Computed values

the In2 Mo1 O6(001) surface (No. 136) (d_slab = 14.4 Å) was studied in DFT (PBEsol), where its computed energy band gap equals 0.9 eV.

Within DFT (PBE), the Bi2 Pt1(100) surface (No. 139) (d_slab = 8.5 Å) is found to have a computed energy band gap of 0.0 eV. Experiment gives bulk Bi2 Pt1 (phase not stated) a band gap of 0 eV (a metal, no gap).

the ordered Sn0.5Si0.5O2(001) surface (No. 113) (d_slab = 11.9 Å) was studied in r2SCAN+D3(BJ)-ATM, where its computed energy band gap equals 0.5 eV.

Within DFT (PBEsol), the Co1 Hf1 Ir1 Si2(110) surface (No. 67) (d_slab = 9.5 Å) is found to have a computed energy band gap of 0.0 eV.